Task: estimate the HSE result for F_O–Si_Hf in hafnon (HfSiO4) (lowest-energy structure taken separately for each charge) (remark: the supercell may bias an open shell's anisotropy; it may have changed its form; not checked against measurements).
Answer: ε(+1/0) − E_VBM at -2% biaxial (001) strain 5.104 eV